We ran r²SCAN+rVV10 on Pnma SrY2O4(001) on Pnma Ca2GeO4(100) and found that its ideal work of separation is 0.99 J/m2, its minimum atom–atom distance between film and substrate is 2.31 angstrom and its interface dipole Δ is 1.24 eV.

When the NbAs2(001)/ScPd3(111) interface is calculated with r²SCAN+rVV10, the ideal work of separation is 3.22 J/m2, the minimum atom–atom distance between film and substrate is 2.45 angstrom and the work function difference (NbAs2 minus ScPd3) is -0.51 eV.

We ran r²SCAN+rVV10 on the PbS(100)/Sb2Se3(100) interface and found that its ideal work of separation is 0.29 J/m2, its minimum atom–atom distance between film and substrate is 3.23 angstrom and its interface dipole Δ is -0.01 eV.

We ran r²SCAN+rVV10 on the ScVO4(100)/HfSiO4(100) interface and found that its ideal work of separation is 2.07 J/m2, its minimum atom–atom distance between film and substrate is 2.10 angstrom and its interface dipole Δ is -0.17 eV.

When Rh(111) on Pt2Si(101) (ThH2 structure) is calculated with r²SCAN+rVV10 (remark: this method failed its lab check), the ideal work of separation is 3.40 J/m2, the adhesion work (no more than twice the surface energy of the metal) is 3.40 J/m2 and the contact angle (CA) is 74 °.

When the FeAs2(010)/GaP(110) interface is calculated with r²SCAN+rVV10, the ideal work of separation is 1.61 J/m2, the minimum atom–atom distance between film and substrate is 2.37 angstrom and the interface dipole Δ is -0.23 eV.

When a Cu3Au(111) coating on β-silicon nitride-type Si3N4(10−10) is calculated with r²SCAN+rVV10 (remark: this method failed its lab check), the ideal work of separation is 1.55 J/m2, the adhesion work (no more than twice the surface energy of the metal) is 1.55 J/m2 and the contact angle (CA) is 93 °.

We ran r²SCAN+rVV10 on the NbSe3(10-1)/Ir2P(111) interface and found that its ideal work of separation is 1.19 J/m2, its minimum atom–atom distance between film and substrate is 2.41 angstrom and its work function difference (NbSe3 minus Ir2P) is -0.30 eV.

When bilayer Ta3SeI7 is calculated with r²SCAN+rVV10, the W_sep is 0.274 J/m2, the shear stiffness is 12.1 GPa/nm and the interlayer gap between outermost atomic planes is 3.159 angstrom.

When the Pt2B(0001)/ZrB2(10-11) interface is calculated with r²SCAN+rVV10, the ideal work of separation is 4.15 J/m2, the minimum atom–atom distance between film and substrate is 2.09 angstrom and the work function difference (Pt2B minus ZrB2) is 1.17 eV.

When the PbZrO3(100)/CdTe(110) interface is calculated with r²SCAN+rVV10, the ideal work of separation is 0.32 J/m2, the minimum atom–atom distance between film and substrate is 2.24 angstrom and the interface dipole Δ is -0.31 eV.

We ran r²SCAN+rVV10 on the Zr(10-11)/TiO2(110) (P42/mnm) interface (remark: this method failed a lab check: work of separation) and found that its ideal work of separation is 3.57 J/m2.

When the NiO(100)/RbN3(112) interface is calculated with r²SCAN+rVV10, the ideal work of separation is 0.63 J/m2, the minimum atom–atom distance between film and substrate is 2.12 angstrom and the interface dipole Δ is 1.57 eV.

We ran r²SCAN+rVV10 on Fd-3m LaRu2(110) on R-3c Ga2O3(01-12) (remark: this method failed a lab check: work of separation) and found that its ideal work of separation is 2.26 J/m2.

When the Sb2S3(100)/Cu2ZnGeS4(001) interface is calculated with r²SCAN+rVV10, the ideal work of separation is 0.38 J/m2, the minimum atom–atom distance between film and substrate is 2.23 angstrom and the interface dipole Δ is -0.49 eV.

When the cubic ZnS(110)/NbRuSb(110) interface is calculated with r²SCAN+rVV10, the ideal work of separation is 1.29 J/m2, the minimum atom–atom distance between film and substrate is 2.42 angstrom and the interface dipole Δ is 0.38 eV.

When the Ag(100)/InGaSb2(001) [zincblende (100)] interface is calculated with r²SCAN+rVV10 (remark: this method failed a lab check: work of separation), the ideal work of separation is 1.19 J/m2.

When the TaSe3(10-1)/IrSi(010) interface is calculated with r²SCAN+rVV10, the ideal work of separation is 1.04 J/m2, the minimum atom–atom distance between film and substrate is 2.27 angstrom and the work function difference (TaSe3 minus IrSi) is 0.28 eV.

We ran r²SCAN+rVV10 on P63/mmc Hf(0001) on Pnma SrV2O6(001) (remark: this method failed a lab check: work of separation) and found that its ideal work of separation is 3.40 J/m2.

We ran r²SCAN+rVV10 on I4/mmm NbPd3(112) on I4/mcm W5Si3(101) and found that its ideal work of separation is 4.21 J/m2, its minimum atom–atom distance between film and substrate is 2.52 angstrom and its work function difference (NbPd3 minus W5Si3) is 0.20 eV.

When the LaSb(100)/BeTe(100) interface is calculated with r²SCAN+rVV10 (remark: this method failed a lab check: work of separation), the ideal work of separation is 0.76 J/m2.

When P-31m Ta2N(11-2-1) on P-3m1 La2O2Se(0001) is calculated with r²SCAN+rVV10 (remark: this method failed a lab check: work of separation), the ideal work of separation is 1.66 J/m2.

We ran r²SCAN+rVV10 on P42/nmc ZrO2(100) on P-3m1 Nd2O2S(0001) and found that its ideal work of separation is 1.91 J/m2, its minimum atom–atom distance between film and substrate is 2.15 angstrom and its interface dipole Δ is 0.09 eV.

We ran r²SCAN+rVV10 on the Lu2SiO5(20-1)/Zr2N2S(0001) interface and found that its ideal work of separation is 1.65 J/m2, its minimum atom–atom distance between film and substrate is 1.83 angstrom and its interface dipole Δ is -0.38 eV.

We ran r²SCAN+rVV10 on the AlTi4N3(0001)/Ba5Ta4O15(0001) interface (remark: this method failed a lab check: work of separation) and found that its ideal work of separation is 1.60 J/m2.

We ran r²SCAN+rVV10 on P63/mcm Zr5Al3C(10-11) on F-43m ZnTe(110) (remark: this method failed a lab check: work of separation) and found that its ideal work of separation is 1.78 J/m2.

We ran r²SCAN+rVV10 on the La10Si8O3(10-10)/Hf(0001) interface and found that its ideal work of separation is 2.61 J/m2, its minimum atom–atom distance between film and substrate is 2.77 angstrom and its work function difference (La10Si8O3 minus Hf) is -1.65 eV.

When the Nb6C5(021)/ZrMo2(111) interface is calculated with r²SCAN+rVV10, the ideal work of separation is 5.12 J/m2, the minimum atom–atom distance between film and substrate is 2.05 angstrom and the work function difference (Nb6C5 minus ZrMo2) is -1.31 eV.

When the CdSiAs2(110)/AgGaS2(110) interface, lattice match 2 is calculated with r²SCAN+rVV10, the work of separation W_sep is 0.65 J/m2, the d_min across the interface is 2.22 angstrom and the interface dipole Δ is -0.21 eV.

We ran r²SCAN+rVV10 on Pm-3m BaNbO3(100) on Pm-3m RuAl(110) and found that its ideal work of separation is 2.34 J/m2, its minimum atom–atom distance between film and substrate is 2.17 angstrom and its work function difference (BaNbO3 minus RuAl) is -2.38 eV.

When Fm-3m KF(100) on R-3m Sb2Te3(0001) is calculated with r²SCAN+rVV10, the ideal work of separation is 0.17 J/m2, the minimum atom–atom distance between film and substrate is 3.60 angstrom and the interface dipole Δ is -0.41 eV.

We ran r²SCAN+rVV10 on the fcc Co(111)/PdHg(110) interface and found that its ideal work of separation is 2.85 J/m2, its minimum atom–atom distance between film and substrate is 2.56 angstrom and its work function difference (Co minus PdHg) is 0.59 eV.